Within r2SCAN+rVV10, from the elastic constants, Cs2Zn3SnP4 in Cm, No. 8 is found to have a polycrystalline longitudinal sound velocity of 4.32 km s⁻¹, a S-wave velocity VS of the polycrystalline aggregate of 2.53 km s⁻¹ and a ΘD (elastic) of 282 K.
scheelite-type SmAsO4 (temperature: 300) was studied in HSE06, where its largest principal value of the lattice thermal conductivity tensor at 300 K (HSE06, phonon BTE) equals 8.81 W/m·K, its κL,avg (300 K, isotopically pure, BTE, HSE06) equals 8.01 W/m·K, its four-phonon scattering fraction for heat-carrying phonons at 300 K (BTE, HSE06) equals 2.8 %, its Λ50 at 300 K (phonon BTE, HSE06) equals 39.4 nm, its BTE-calculated a-axis lattice thermal conductivity κL at T = 300 K at the HSE06 level equals 8.81 W/m·K and its lattice contribution to the thermal conductivity along b at 300 K (Boltzmann transport, HSE06 hybrid functional) equals 8.81 W/m·K.
Hf5Ga2C3 in R-3m, No. 166 was studied in the bands' velocities (r2SCAN, with PBEsol's spin-orbit correction), where its unscreened plasma frequency ωp from the r²SCAN functional equals 3.91 eV.
Within HSE06, Mg3SbN in Pm-3m, No. 221 is found to have a BTE-calculated a-axis lattice thermal conductivity κL at T = 300 K at the HSE06 level of 8.85 W/m·K, a lattice contribution to the thermal conductivity along b at 300 K (Boltzmann transport, HSE06 hybrid functional) of 8.85 W/m·K, a c-axis lattice thermal conductivity at 300 K from the Boltzmann transport equation with HSE06 of 8.85 W/m·K, a Λ50 at 300 K (phonon BTE, HSE06) of 21.5 nm, a κL,avg (300 K, isotopically pure, BTE, HSE06) of 9.10 W/m·K and a four-phonon scattering fraction for heat-carrying phonons at 300 K (BTE, HSE06) of 9.4 %.